* RuRhAl₂ intermetallic in #123: optB86b-vdW (remark: doubtful: the average over energy may be far from the value at the Fermi level itself, and can even change the other way) density of states within about 0.4 eV of the Fermi level 0.498 states/eV per atom
* Co₂Cu intermetallic in #10, Pd-on-Cu substitution (Pd_{Cu}), 25% Pd doping: PBEsol density of states within about 0.4 eV of the Fermi level 1.136 states/eV per atom, spin polarisation near the Fermi level -68.50 %, net spin moment of the cell 13.66 μB, largest spin moment on one atom 1.720 μB
* In₃SbBi₂ in #156, Ge-on-In substitution (Ge_{In}) (next to 1 Bi and 3 Sb), 8.33% Ge doping: revPBE+D3 density of states within about 0.4 eV of the Fermi level 0.147 states/eV per atom
* NbWAlC (niobium tungsten aluminum carbide) in #187: r2SCAN density of states within about 0.4 eV of the Fermi level 0.419 states/eV per atom